scalar-relativistic r²SCAN predicts that the isolated neutral Ti–Ba diatomic system (lowest electronic state found, interaction energy divided by the bare nuclear Coulomb repulsion) (remark: not checked against measurements; r2SCAN's free Ti atom has a configuration that isn't the lowest in CCSD(T)) has a screening function Φ(R = 1.6 Å) of 0.00136, a screening function Φ(R = 1.8 Å) of 0.000619, a screening function Φ(R = 2 Å) of 0.000232, a screening function Φ(R = 2.2 Å) of 1.62e-05, a screening function Φ(R = 2.4 Å) of -9.37e-05 and a screening function Φ(R = 2.6 Å) of -0.000151. HSE06 (relaxed in HSE06) predicts that F occupying the oxygen site in underdense a-InGaZnO4 (ρ = 5.24 g cm⁻³) (on a threefold-coordinated O site with Ga (1.86, 1.88 Å) and Zn (2.04 Å) neighbors in the pristine host) (remark: a learned potential made the glass; not checked against measurements; one site in one model) has a reaction energy ΔE for V_O (charge 0) + ½F2 → filled site (charge +1) with E_F at the conduction band minimum (negative if favourable) of -4.69 eV and a reaction energy ΔE for V_O (charge +2) + ½F2 → filled site (charge +1) with E_F at the conduction band minimum (negative if favourable) of -4.31 eV. r²SCAN predicts that an In atom (bonded to 6 O; 3.68 Å from the defect) at an O vacancy holding one H (charge -1; as H on metal; the missing O was bonded to 1 In and 2 Ga; nearest metals Ga at 1.9 Å, In at 2.0 Å, Ga at 2.7 Å, Zn at 3.1 Å and Zn at 3.3 Å) in amorphous phase of In-Ga-Zn-O with 2:1:1 cation stoichiometry (remark: not checked against measurements; a learned potential made the glass; it may ionize in a larger cell; metals trap two of the electrons, and in HSE06 such forms are almost never as stable as charge +1; without the cell's charged background, about 0.2 eV higher per unit of positive charge; with the core hole its sign may differ) has a ΔE_B(In 1s, initial state) with respect to the pristine-film In average of -0.02 eV and an In 1s BE shift (initial state only, same atom, defective minus pristine) of 0.02 eV. detailed balance with unit sticking on r²SCAN+rVV10//rev-vdW-DF2 gives cyclo[CH(SiH3)CHCHCHCH] adsorbed on the mixed Ru/Si-terminated (110) surface of CsCl-type RuSi (remark: the same calculation in rev-vdW-DF2 missed its lab check on binding energies) a log10 of the desorption rate constant in s⁻¹ at 200 °C of -9.1, a log10 of the desorption rate constant in s⁻¹ at 300 °C of -4.1 and a log10 of the desorption rate constant in s⁻¹ at 400 °C of -0.6. rev-vdW-DF2//r²SCAN+rVV10 gives a reorganized form of the bare monoclinic HfO2 (001) facet after HCl adsorption to a coverage of 0.9 nm⁻² (A = 1.05 nm² per surface cell) a vacuum level offset between the modified and unmodified surfaces (modified minus unmodified), referenced to the bulk-like region of the slab of -0.29 eV. LC-ωPBE-D3(BJ)/SMD//B3LYP-D4 gives Si–O bond cleavage by aqueous NH2O⁻ in the low-k organosilicate cluster model Si(CH3)(OH)2-OSiH3 (1 M etchant, 3 more waters treated explicitly, associative channel) (remark: this method missed its lab check) an effective activation Gibbs energy at 25 °C (maximum rise above the lowest preceding minimum, reactants included) of 63.4 kJ mol⁻¹ and a log10 k (Eyring, per bond, k in s⁻¹, 25 °C, 1 M etchant) of 1.7. HSE06 on r²SCAN geometries predicts that an O atom (bonded to 3 In and 1 Zn; 3.89 Å from the defect) at an O vacancy holding one H (charge +1; as H on metal; the missing O was bonded to 2 In and 2 Zn; nearest metals Zn at 1.8 Å, In at 2.2 Å, In at 2.4 Å, Zn at 2.6 Å and Zn at 3.0 Å) in amorphous In-Zn oxide (In:Zn = 1:3) (remark: such values missed their lab check; a learned potential made the glass; the sign means little, as η is near 1) has a ¹⁷O quadrupolar coupling constant C_Q of -1.87 MHz. r²SCAN + transition-state theory predicts that V_O defect in amorphous In-Ga-Zn oxide, In/Ga/Zn = 3/2/1 (sample #8, 174 atoms) (remark: a learned potential made the glass; not checked against measurements) has a log10 of the defect diffusion coefficient in cm²/s for charge state +2 at 100 °C of -19.0, a log10 of the defect diffusion coefficient in cm²/s for charge state +2 at 200 °C of -15.3, a log10 of the defect diffusion coefficient in cm²/s for charge state +2 at 300 °C of -12.9 and a log10 of the defect diffusion coefficient in cm²/s for charge state +2 at 400 °C of -11.4.